Simulation summary

Task: estimate the PET-OMAD-S (machine-learned potential) result for the Ti5ZnSb2(101) surface [I4/mcm] (11.4 Å film).
Answer: surface energy 1.63 J/m2

Task: estimate the r²SCAN+D3(BJ)-ATM+SOC result for the (10-10) surface of KSrBi [P63/mmc] (20.4 Å film) (remark: doubtful: it includes the strain energy of another functional's geometry).
Answer: surface energy 0.89 J/m2